Computed values

Task: estimate the PBEsol ΔSCF on r²SCAN+rVV10 geometries result for a surface Ru atom (bonded to 6 Al and 4 Ru, and to C and Al of the adsorbate; 0.2 Å above the adsorbate-free surface's top heavy atom; one of 2 alike) beside intact adsorbed AlMe3 on clean (110) surface of RuAl (surface concentration Γ = 1.00 nm⁻²) (remark: its lab check passed, but had no case like this).
Answer: Ru 3d5/2 binding energy shift relative to the substrate peak 0.22 eV